Electrons in La2Si4CN6 [Pnma] was studied in HSE06 + SOC, where its 300 K Seebeck coefficient when doped to 1e+18 carriers per cubic centimeter equals -541 uV/K, its 300 K Seebeck coefficient when doped to 1e+19 carriers per cubic centimeter equals -344 uV/K, its 300 K Seebeck coefficient when doped to 1e+20 carriers per cubic centimeter equals -162 uV/K and its 300 K Seebeck coefficient when doped to 1e+21 carriers per cubic centimeter equals -41 uV/K.
Within r²SCAN + SOC, p-type transport in spinel MgRh2O4 [No. 227] (remark: The undoped crystal's own electrons and holes change the coefficient by 10 μV/K or more up to 10¹⁸ per cm³ at 900 K, and the second set's often at heavier doping and lower temperature too. Those values hang on the gap, and on giving electrons and holes the same relaxation time. r2SCAN usually makes a gap too narrow. HSE06 gives these bands a gap of 3.12 eV; The holes are so heavy that they may hop rather than move in bands, which the calculation assumes) is found to have a 300 K Seebeck coefficient when doped to 1e+18 carriers per cubic centimeter of 793 uV/K, a 300 K Seebeck coefficient when doped to 1e+19 carriers per cubic centimeter of 595 uV/K, a 300 K Seebeck coefficient when doped to 1e+20 carriers per cubic centimeter of 397 uV/K and a 300 K Seebeck coefficient when doped to 1e+21 carriers per cubic centimeter of 205 uV/K.
Within HSE06 + SOC, electrons in Al2SbP [P-4m2] is found to have a 300 K Seebeck coefficient when doped to 1e+18 carriers per cubic centimeter of -383 uV/K, a 300 K Seebeck coefficient when doped to 1e+19 carriers per cubic centimeter of -195 uV/K and a 300 K Seebeck coefficient when doped to 1e+20 carriers per cubic centimeter of -63 uV/K.
Within HSE06 + SOC, holes in CaCuP [P63/mmc] is found to have a 300 K Seebeck coefficient when doped to 1e+18 carriers per cubic centimeter of 376 uV/K, a 300 K Seebeck coefficient when doped to 1e+19 carriers per cubic centimeter of 192 uV/K and a 300 K Seebeck coefficient when doped to 1e+20 carriers per cubic centimeter of 63 uV/K.